DFT results

compound & space group & system & method & remark & result \\
\hline
tin-doped P6₃mc AlN with 1.39% substitution on the aluminum sublattice (6.7×10²⁰ dopant atoms/cm³) & - & neutral dopants arranged periodically, fixed undoped r2SCAN cell, without spin-orbit interaction & LAK on r²SCAN geometries & not checked against measurements & conduction band velocity normalized to the undoped band's at the level one electron per dopant would reach (corrected for the dopant array's band folding) 0.83; spectral weight retained by the unfolded CB at the energy that one electron per dopant would fill it to 74 %; contribution of tin orbitals to the conduction band at the hypothetical Fermi surface for one electron per dopant 7.1 %; projected weight of the undoped conduction band on the atom to be replaced, at the level one electron per dopant would reach 0.7 % \\
monoclinic Ga$_2$O$_3$ & - & S-vacancy pair ($\mathrm{S_{O}}$–$\mathrm{V_{Ga}}$), 4 O around the Ga site (mean 1.84 Å) and 3 Ga around the O site (mean 1.87 Å), M = 1 μ_B for charge 0, 0 μ_B for charge -1 & DD-r²SCAN + one-dimensional multiphonon theory with HSE06 coupling & the same atoms are lower as another defect; such values missed their lab check badly, and real capture can be far faster & direct NMP electron capture cross section, 300 K, charge state 0 7.4e-17 cm² \\
a single Ta adatom on Al(111) under 3% of biaxial tension & - & - & RPBE & not checked against measurements & minimum activation energy for surface diffusion by hopping 0.453 eV; exchange diffusion barrier with a surface atom 0.099 eV \\
amorphous oxide of In and Zn in the atomic ratio 1:5 & - & Zn atom (bonded to 4 O; 3.68 Å from the defect) at an O vacancy holding one H (charge -1; as H on metal; the missing O was bonded to 1 In and 3 Zn; nearest metals Zn at 1.9 Å, Zn at 2.0 Å, Zn at 2.1 Å, In at 2.6 Å and Zn at 3.1 Å) & LAK on r²SCAN geometries & such values missed their lab check; a learned potential made the glass; metals trap two of the electrons, and in HSE06 such forms are almost never as stable as charge +1 & ⁶⁷Zn C_Q -10.5 MHz \\
alpha-quartz SiO2 & P3221 & interstitial F, net spin 0 μB at charge +1 and 1 μB at charge 0, in a metastable form at charge +1 & DFT-r2SCAN & the same atoms are lower as another defect; one charge would lose its carrier to a band; such values missed their lab check & reorganization energy in charge state 0, from the optimized geometry of charge state +1 5.06 eV \\
tetragonal SrTiO$_3$(001) surface with TiO$_2$ termination, bare to begin with, plus 5.0 adsorbed HF per nm² & - & removal of one surface atom as TiF4(g), lateral cell area of 1.21 nm² & r²SCAN+rVV10 & not checked against measurements; a rebuilt layer, which a real surface needn't reach; an upper bound & ΔE$_{rem}$ (minimum over sites found, any ligands supplied by the surface) 6.14 eV \\
a-In–Ga–Zn–O with cation ratio In:Ga:Zn = 5:1:6 & - & In atom (bonded to 6 O; 3.98 Å from the defect) at an O vacancy (charge 0; the missing O was bonded to 4 Zn; nearest metals Zn at 1.6 Å, Zn at 1.6 Å, Zn at 1.7 Å, Zn at 2.1 Å and Ga at 3.5 Å) & HSE06 on r²SCAN geometries & such values missed their lab check, which had only other elements; a learned potential made the glass & ¹¹⁵In nuclear quadrupole coupling constant (C_Q) 234 MHz \\
hydroxylated wurtzite ZnO(0001), with 5.6 bridging OH per nm² & - & band of the bend of OH bonded to three Zn (the higher in wavenumber of 2 such; 4 modes per cell) at the reacting site before the step O-H* + HfCl4 → O-HfCl3* + HCl, 1.1 nm² cell & DFT-PBEsol & not checked against measurements; the slab has an unscreened polarization field; rough, from few k-points & infrared band strength per cell, summed over the two in-plane axes 180 km/mol \\
amorphous InGaZnO$_4$ with 12.0 HCl nm⁻² adsorbed on the clean surface & - & lateral cell area of 1.16 nm² & r²SCAN+rVV10 & a rebuilt layer, which a real surface needn't reach; from a provisional projection; one patch of a glass that a learned potential made & initial mean ICOHP of intact Ga–O backbonds, surface Ga later bonded to 1 added Cl -5.47 eV; mean ICOHP of the intact Ga–O back bonds after modification, for surface Ga bonded to 1 added Cl -5.65 eV \\
CH$_3$CH$_2$I* → CH$_3$CHI* + H* on Ru(0001) precovered with 2.0 CH$_2$CHCHCH$_2$/nm² & - & simulation cell of 1.02 nm² in the surface plane & harmonic transition-state theory on r²SCAN+rVV10//rev-vdW-DF2 & the same calculation in rev-vdW-DF2 missed its lab check on clean surfaces' barriers; any barrier to entering the layer is left out; only an estimate, as no saddle converged; further bonds break past the saddle & log10 of the reactive sticking coefficient at 300 °C, neglecting site blocking by the layer -3.1 \\
rock-salt PbSe & Fm$\bar{3}$m & Zr atom occupying a Pb lattice site ($\mathrm{Zr_{Pb}}$) & HSE06 + a hydrogenic model with r²SCAN's band mass & spin-orbit coupling matters here, and is left out; less sure for a partly filled d or f shell; this method missed its lab check & (2+/+) defect level above the top of the valence band 0.72 eV; (2+/+) defect level below the bottom of the conduction band 0.00 eV; (+/0) defect level above the top of the valence band 0.72 eV; (+/0) defect level below the bottom of the conduction band 0.00 eV \\
vacant O site in amorphous In–Ga–Zn oxide (In:Ga:Zn = 3:1:1) & - & - & HSE06 (relaxed in HSE06) & a learned potential made the glass; not checked against measurements & standard deviation over samples of the barrier to long-range migration out of the deepest site, charge state +2 0.29 eV \\
diamond cubic Si & Fd$\bar{3}$m & C-Te pair ($\mathrm{C_{Si}}$–$\mathrm{Te_{Si}}$), total magnetic moment 1 μB for q = +1 and 0 μB for q = 0 & HISS & such barriers missed their lab check, and real ones can be far lower & E$_b$,n (classical, CC diagram, q = +1 before capture) 0.41 eV; non-radiative electron-capture barrier by Marcus theory, starting from charge state +1 0.33 eV; ΔE$_b$ for hole capture, q = 0 (classical, from potential energy curves along the configuration coordinate) 1.02 eV; E$_b$ (Marcus), hole capture, q = 0 0.67 eV \\
hydroxylated monoclinic ZrO$_2$ (001) facet with 7.5 μ-OH groups per nm² & - & surface Zr atom (bonded to 6 O, and to O of the adsorbate; 1.1 Å below the adsorbate-free surface's top heavy atom) beside the adsorbed product of the step O-Hf(NMe2)3* + H2O → O-Hf(NMe2)2(OH)* + HNMe2 (earlier: Hf(NMe2)4 binds at O-H and loses NMe2 as HNMe2), coverage 0.93 × 10¹⁴ cm⁻² & PBEsol ΔSCF on r²SCAN+rVV10 geometries & its lab check passed, but had no case like this; its calibration, in a metal, may not carry over; the product may have lower forms; less sure for a transition metal in a compound & Zr 3d5/2 core-level binding energy (CLBE, from the surface's pre-adsorption vacuum level, aligned to one measured peak) 186.18 eV \\
monoclinic HfO$_2$ & - & Se atom occupying an O lattice site ($\mathrm{Se_{O}}$), charge +3, spin 1/2, on the O site with 3 Hf at a mean 2.08 Å, about C1 symmetry, nucleus: Se with 2 O at 1.93 to 1.98 Å and 3 Hf at 2.55 to 2.83 Å, part of the defect and with the most spin & DFT-HSE06 & this charge is never the stable one; the isotropic part lacks core polarization; in a test radical the isotropic part was over 25% off the all-electron value & ⁷⁷Se A-tensor principal component of least magnitude 863 MHz; selenium-77 hyperfine interaction tensor eigenvalue with the second-largest absolute value 909 MHz; largest-magnitude principal value of the ⁷⁷Se hyperfine tensor 1693 MHz \\
GaSb & F$\bar{4}$3m & struck Sb lattice atom, one 17.2 eV recoil event along [-0.08 -1 -0.75] in a 144-atom cell at 0 K, 4-fold coordinated by Ga, launched 33° from the vector to a bonded neighbour, initial line of flight passing 0.7 Å from the Sb atom 4.3 Å ahead & DFT-r2SCAN & not checked against measurements & maximum potential energy along the trajectory relative to the perfect crystal 13.60 eV \\
θ-Al$_2$O$_3$ & - & diffusion of interstitial In, path: the lowest for long-range travel along one line, charge +1 & DFT-HSE06 & not checked against measurements & activation barrier for hopping 1.05 eV \\
TiSi$_2$(001) (Strukturbericht C54, clean surface) & - & C atom (in C3H9Si; bonded to 3 H and Si; one of 2 alike) of reacted SiMe3F (split into C3H9Si (on Si and Ti) and F (on Ti)), coverage 0.64 × 10¹⁴ cm⁻² & PBEsol ΔSCF on r²SCAN+rVV10 geometries & not checked against measurements; the thin slab distorts; the surface is metastable, as it has a lower form; other products may be lower & core-level C 1s binding-energy shift (relative to C bonded to 3 H and Si in gaseous SiMe3F, after adding the adsorbate-free surface's work function) -1.92 eV \\
tetragonal rutile SnO$_2$ & - & Cu atom occupying a Sn lattice site ($\mathrm{Cu_{Sn}}$), charge 0, spin 3/2, about C2v symmetry, nucleus: O with 1 Cu at 2.01 Å and 2 Sn at 2.05 Å, 2.01 Å from the atom with the most spin, mean of 4 alike & DFT-HSE06 & the ground state is unsure & ¹⁷O principal hyperfine coupling constant (smallest in magnitude) -11.0 MHz; ¹⁷O HFC principal value A$_{ii}$ (second largest in magnitude) -13.5 MHz; ¹⁷O A-tensor eigenvalue of largest magnitude -37.1 MHz; A$_{iso}$^core(¹⁷O) 7.67 MHz \\
reaction Ir(MeCp)(chd)* → Ir(cyclo[CH2CHCHCHCHCH])(MeCp)* + H* on Ir(211) precovered with 7.7 O per nm² & - & 1.82 nm² cell, chd: 1,3-cyclohexadiene & RPBE//rev-vdW-DF2 & an adsorbate's ring lies on the surface, and has nearly left its metal; an adsorbed state may be short-lived; the barrier may be far too high, as the path may not begin at the reactant's lowest pose; the reactant is unbound in this method, so this means little & energy barrier for the surface reaction from the adsorbed initial state 2.39 eV \\
TS4 of Si-O bond breaking in SiF$_3$-OSi(OH)$_3$ (SiO$_2$ cluster model) by H2O in water & - & 4 further explicit waters, in pure water, associative path; at this point: Si-O breaks & B3LYP-D4/C-PCM & - & silicon–oxygen separation along the bond to the leaving group 2.434 Å; imaginary-mode frequency ν$_i$ (magnitude) 52 cm-1 \\
amorphous oxide of In and Ga in the atomic ratio 2:1 & - & O atom (bonded to 4 In; 2.41 Å from the defect) at an O vacancy holding one H (charge +1; as H on metal; the missing O was bonded to 4 In; nearest metals In at 2.0 Å, In at 2.3 Å, In at 2.4 Å, In at 2.5 Å and In at 3.3 Å) & DFT-r2SCAN & such values missed their lab check; a learned potential made the glass; includes a lasting rearrangement of the glass & ¹⁷O quadrupolar coupling constant C_Q 2.21 MHz; quadrupolar asymmetry 0.22 \\
a-In–Ga–Zn–O with cation ratio In:Ga:Zn = 1:3:6 & - & Ga atom (bonded to 4 O; to 5 O without the defect; 2.38 Å from the defect) at an O vacancy holding one H (charge +1; as H on metal; the missing O was bonded to 1 In, 1 Ga and 2 Zn; nearest metals Zn at 1.9 Å, Zn at 2.0 Å, Ga at 2.4 Å, In at 2.4 Å and Zn at 2.9 Å) & DFT-r2SCAN & such values missed their lab check; a learned potential made the glass & ⁷¹Ga quadrupolar coupling constant C_Q 29.6 MHz; quadrupolar asymmetry 0.19 \\
HfZrO$_4$ & Pc & W-vacancy pair ($\mathrm{W_{Hf}}$–$\mathrm{V_{O}}$), polar orthorhombic phase, Hf and Zr in alternate (001) planes, charge +3, spin 1/2, on the O site with 2 Hf and 2 Zr at a mean 2.19 Å, about C1 symmetry, nucleus: W with 6 O at 1.81 to 2.13 Å, part of the defect and with the most spin & DFT-HSE06 & transition-metal guests' couplings missed their lab check; much of the isotropic part may be the PAW potential's error; the PAW potential made test molecules' isotropic parts too large; the orbital term is left out, and may be large; the isotropic part lacks core polarization; in a test radical the isotropic part was over 25% off the all-electron value & isotropic component of the ¹⁸³W hyperfine interaction -154 MHz \\
N on O's site near the interface of amorphous Al2O3 on amorphous In3GaZn2O8 & - & 6.9 Å into the amorphous In3GaZn2O8 from interface 1, at a site bonded to 1 Ga + 1 In + 2 Zn & TASK & one site in one model; a metastable level in HSE06; the glass itself may hold the carrier; includes a wider rearrangement of the stack; not converged with the cell's size; the same calculation in HSE06 missed its lab check & thermodynamic transition level ε(+3/+2) relative to the valence band maximum of amorphous In$_3$GaZn$_2$O$_8$ 1.18 eV; thermodynamic transition level ε(+2/+1) relative to the valence band maximum of amorphous In$_3$GaZn$_2$O$_8$ 0.88 eV; thermodynamic transition level ε(+1/0) relative to the valence band maximum of amorphous In$_3$GaZn$_2$O$_8$ 0.78 eV \\
F-modified Mo(110) (3.6 F nm⁻² added to the bare surface) & - & recoil ejection of F from the surface, 5.69 eV F recoil perpendicular to and away from the surface, outermost site, 3 F–Mo surface bonds, cell area 0.84 nm², 0 K, one run & r²SCAN molecular dynamics & the fragment may still share charge with the slab where its flight was stopped & local magnetic moment in the atomic spheres of the F at 7.26 fs 0.00 μ_B; local magnetic moment in the atomic spheres of the F at 15.44 fs 0.00 μ_B; local magnetic moment in the atomic spheres of the F at 23.42 fs 0.00 μ_B; local magnetic moment in the atomic spheres of the F at 34.85 fs 0.00 μ_B; local magnetic moment in the atomic spheres of the F at 48.52 fs 0.40 μ_B; local magnetic moment in the atomic spheres of the F at 61.16 fs 0.44 μ_B \\
acac adsorbed on Al-terminated RuAl(100) precovered with 7.4 Al per nm² & - & 1.61 nm² cell, acac: acetylacetonate & optB88-vdW//rev-vdW-DF2 & the same calculation in rev-vdW-DF2 missed its lab check on clean surfaces & formation energy E$_f$ with respect to gaseous CH$_4$, H$_2$O and H$_2$ 2.12 eV \\
a Si dangling bond (backed by two Si and one O) near the interface of SiO2 on Si(001) (model 3) & - & 0.7 Å into the Si from interface 2, total charge 0, reaction: Si-H + HF → Si-F + H2 & r²SCAN + transition-state theory with a kT/h prefactor & one path at one site in one model; an end point may not be fully relaxed; the path dips below its end; the products have a lower arrangement; not checked against measurements & common logarithm of the zero-point-corrected back-reaction rate in s⁻¹ at 125 °C -5.2; common logarithm of the zero-point-corrected back-reaction rate in s⁻¹ at 400 °C 2.4 \\
2H-AlN & - & Hf-S pair ($\mathrm{Hf_{Al}}$–$\mathrm{S_{N}}$), q = +1, S = 1/2, approximate Cs symmetry & PBEsol on HSE06 geometries & - & total spin population on the Al atoms 0.25 electrons; total spin population on the Hf atoms 0.45 electrons; total spin population on the N atoms 0.22 electrons; total spin population on the S atoms 0.08 electrons \\
cubic Y$_2$O$_3$ & Ia$\bar{3}$ & Zn atom occupying an Y lattice site ($\mathrm{Zn_{Y}}$), Y site with O coordination number 6 and average bond distance 2.28 Å, supercell moment 1 μB for charge 0, 0 μB for charge -1 & HISS & the same atoms are lower as another defect & ΔQ in the one-dimensional configuration coordinate diagram (0/-1) 2.83 amu^½ Å; largest shift in atomic position between the relaxed 0 and -1 charge states 0.16 Å \\
CoH(PF$_3$)$_3$(ads) → Co(PF$_3$)$_3$(ads) + H(ads) on CoSi$_2$(110) with mixed Co/Si termination & - & - & harmonic transition-state theory on optB88-vdW//rev-vdW-DF2 & the same calculation in rev-vdW-DF2 missed its lab check on barriers & log10(k$_1$/s⁻¹), forward step, T = 200 °C 10.9; log10(k$_1$/s⁻¹), forward step, T = 300 °C 11.4; log10(k$_1$/s⁻¹), forward step, T = 400 °C 11.8; log10 of the reverse rate constant in s⁻¹ at 300 °C, per site at unit coverages 9.2 \\
La,Cl-codoped polar orthorhombic ZrO$_2$ (Pca2₁) with La on 6.25% of cation sites and Cl on 3.12% of anion sites & - & zero stress, single Zr$_{30}$La$_2$O$_{62}$Cl$_2$ SQS, single domain, axis 1 ∥ long axis, axis 3 ∥ P (fluorite reference) & DFT-PBEsol & not checked against measurements & 33 component of the piezoelectric strain tensor d -3.9 pm/V; 31 component of the piezoelectric strain tensor d -2.7 pm/V; 32 component of the piezoelectric strain tensor d -3.1 pm/V; 15 component of the piezoelectric strain tensor d -3.2 pm/V; 24 component of the piezoelectric strain tensor d 9.3 pm/V; effective d33,f of a film clamped by its substrate, along c -5.75 pm/V \\